PBEsol ΔSCF on r²SCAN+rVV10 geometries run on bare TiN(100), surface Ti atom (bonded to 5 N, and to O of the adsorbate; 0.1 Å above the adsorbate-free surface's top heavy atom) beside intact adsorbed benzaldehyde, coverage 0.86 per nm² (remark: its lab check passed, but had no case like this; its calibration, in a metal, may not carry over) finished: Ti 2p3/2 core-level binding energy (CLBE, Fermi-level reference, aligned to one measured peak) = 455.36 eV